Formula & System & Functional & Remark & Net s spin on the atom (in its PAW sphere) [electrons] & Net p spin on the atom (in its PAW sphere) [electrons] & Net d spin on the atom (in its PAW sphere) [electrons] \\
\hline
InGaZnO4 (amorphous, quench rate = 270 K/ps) & In atom (neighbours O at 2.05, 2.05, 2.13, 2.33 and 2.34 Å; nearest metal Zn at 2.91 Å; 7.47 Å from the defect) at an O vacancy holding one H (charge 0; as H on metal; the missing O was bonded to 1 In, 1 Ga and 1 Zn; nearest metals Zn at 1.4 Å, Ga at 2.0 Å, In at 3.0 Å, In at 3.2 Å and Ga at 3.3 Å) & r2SCAN & a learned potential made the glass; it may ionize in a larger cell; this form is never the stable one in HSE06 & 0.004 & 0.001 & 0.000 \\